When S_C in 4H-SiC (4H polytype, hexagonal (h) C site, charge +2, no free-carrier scattering, averaged over directions) is calculated with r2SCAN + T-matrix and Boltzmann transport (remark: this method missed its lab check on dopants that give free carriers; the defect's scattering is probably a little low), the lattice thermal conductivity at 300 K (1e17 defects/cm³) is 428 W/(m K), the lattice thermal conductivity at 300 K (1e18 defects/cm³) is 424 W/(m K), the lattice thermal conductivity at 300 K (1e19 defects/cm³) is 392 W/(m K), the lattice thermal conductivity at 300 K (1e20 defects/cm³) is 284 W/(m K) and the lattice thermal conductivity at 300 K (1e21 defects/cm³) is 149 W/(m K).